Formula, Space group, Case, Theory, Remark, Defect formation energy [eV]
Sr2Au4ZnSi3, "P-4m2, #115", "neutral Si-on-Au antisite (Si_Au) (site 1 of 3), 30-atom simulation cell, with respect to the elemental phases", N12, doubtful: it includes the strain energy of another functional's geometry, 0.5
LaScAl2, "Fm-3m, #225", "neutral La vacancy defect (Vac_La), 32-atom simulation cell, with respect to the elemental phases", r²SCAN+SOC, -, 0.8
Pt5AgSi, "P4/mmm, #123", "neutral interstitial H (H_i), 28-atom simulation cell, with respect to the elemental phases", LAK, doubtful: it includes the strain energy of another functional's geometry, 0.4
SnGe8Si3, Cm, "neutral Ge-on-Si antisite (next to 3 Ge and 1 Si), 24-atom cell, from the pure elements", PBEsol, doubtful: it relaxed to a cell whose proportions differ from the given one's by over 8%, 0.0
Hf2ZrFe9, "R-3m, #166", "neutral Hf vacancy defect (Vac_Hf), 36-atom simulation cell, with respect to the elemental phases", PBEsol, -, 4.2
Sc3Ag3InSe8, "R-3m, #166", "neutral In-on-Sc antisite (In_Sc), 30-atom simulation cell, with respect to the elemental phases", PET-MAD-S 1.6 (machine-learned potential), -, 3.3
Y2Pt3CuGa4, P-4m2, "neutral Y interstitial, 30-atom cell, from the pure elements", PBEsol, doubtful: it relaxed to a cell whose proportions differ from the given one's by over 8%, 1.3
TiCoAl5, "P4/mmm, #123", "neutral Co-on-Al antisite (Co_Al) (11-fold site), 28-atom simulation cell, with respect to the elemental phases", LDA, doubtful: it includes the strain energy of another functional's geometry, 0.7
Ge5Si7, "P2, #3", "neutral Si vacancy defect (Vac_Si) (site 3 of 5), 48-atom supercell, Ge-rich conditions", AM05, doubtful: it includes the strain energy of another functional's geometry, 2.9
Ti2WMoS8, "Imm2, #44", "neutral S vacancy defect (Vac_S) (site 1 of 4), 24-atom simulation cell, with respect to the elemental phases", r²SCAN+D3(BJ), -, 3.7
La3Rh7Au2, "C2/m, #12", "neutral Au vacancy defect (Vac_Au), 36-atom simulation cell, with respect to the elemental phases", r2SCAN, -, 1.4
Ti4NbAl5, "Cm, #8", "neutral Al vacancy defect (Vac_Al) (next to 5 Al and 7 Ti), 30-atom simulation cell, with respect to the elemental phases", r2SCAN, -, 2.8
PdAl6Ge2, "P31m, #157", "neutral Al vacancy defect (Vac_Al) (12-fold site), 27-atom simulation cell, with respect to the elemental phases", optB88-vdW, doubtful: it includes the strain energy of another functional's geometry, -0.2
Nb2Pd9Bi, "P4/mmm, #123", "neutral Nb vacancy defect (Vac_Nb), 24-atom simulation cell, with respect to the elemental phases", r²SCAN+rVV10, -, 1.6
Zr2Cu2Ga3, "P21/m, #11", "neutral Ga-on-Zr antisite (Ga_Zr) (9-fold site), 28-atom simulation cell, with respect to the elemental phases", HSE06, doubtful: it includes the strain energy of another functional's geometry, 3.1
Hf5ZrC3N3, "P3m1, #156", "neutral Hf vacancy defect (Vac_Hf) (site 1 of 5), 36-atom simulation cell, with respect to the elemental phases", HSE06, doubtful: it includes the strain energy of another functional's geometry, 5.9
Na2CdGeO4, "I-4, #82", "neutral Ge-on-Na antisite (Ge_Na) (site 1 of 2), 40-atom simulation cell, with respect to the elemental phases", SevenNet-l3i5+D3(BJ) (machine-learned potential), -, 2.5
Cu3Si2, R-3m, "neutral Si-on-Cu antisite (next to 6 Cu and 6 Si), 35-atom cell, Si-rich", r²SCAN+D4, -, 1.5
Li7NbO6, "R3, #146", "neutral Li vacancy defect (Vac_Li) (site 2 of 3), 28-atom simulation cell, with respect to the elemental phases", LDA, doubtful: it includes the strain energy of another functional's geometry, 4.2
NbRuCoAl, "P4mm, #99", "neutral Co-on-Ru antisite (Co_Ru) (next to 4 Al, 1 Co, 4 Nb and 5 Ru), 48-atom simulation cell, with respect to the elemental phases", PBEsol, not the ground state, 0.6
Ba4P2S, "I41/amd, #141", "neutral P self-interstitial (P_i), 28-atom simulation cell, with respect to the elemental phases", r2SCAN, doubtful, 0.2
NbTi3O8, Pmm2, "neutral Nb-on-Ti antisite (site 1 of 3), 24-atom cell, from the pure elements", r2SCAN, -, 2.3
Cd4Zn4SSe7, "P3m1, #156", "neutral interstitial F (F_i), 48-atom simulation cell, with respect to the elemental phases", mBEEF, doubtful: it includes the strain energy of another functional's geometry, -1.5
NbAlC, "P4/nmm, #129", "neutral Nb vacancy defect (Vac_Nb), 48-atom simulation cell, with respect to the elemental phases", HSE06, doubtful: it includes the strain energy of another functional's geometry, 3.8
In4P3As, "Pm, #6", "neutral P vacancy defect (Vac_P) (site 1 of 6), 32-atom simulation cell, with respect to the elemental phases", SevenNet-l3i5 (machine-learned potential), -, 2.0
Y4InSe3, I4/mmm, "neutral H interstitial, 32-atom cell, from the pure elements", r2SCAN, -, 0.2
Zr2MoSi6, "C222, #21", "neutral Zr vacancy defect (Vac_Zr), 36-atom simulation cell, with respect to the elemental phases", HSE06, doubtful: it includes the strain energy of another functional's geometry, 4.6
LaYBC2, I4mm, "neutral B-on-C antisite (site 2 of 2), 25-atom cell, from the pure elements", r2SCAN, -, 0.5
Hf4AuGeN2, P-6m2, "neutral Ge vacancy, 32-atom cell, from the pure elements", OFR2, doubtful: it includes the strain energy of another functional's geometry, 2.1
CaYTeSe, "R3m, #160", "neutral Y-on-Te antisite (Y_Te), 28-atom simulation cell, with respect to the elemental phases", SevenNet-l3i5 (machine-learned potential), -, 5.5
Zr4InC2S, "P-6m2, #187", "neutral S-on-C antisite (S_C), 32-atom simulation cell, with respect to the elemental phases", r²SCAN+SOC, doubtful: it includes the strain energy of another functional's geometry, -0.3
Ca3Pt7Cu2, "C2/m, #12", "neutral Ca vacancy defect (Vac_Ca) (16-fold site), 36-atom simulation cell, with respect to the elemental phases", r2SCAN, -, 3.3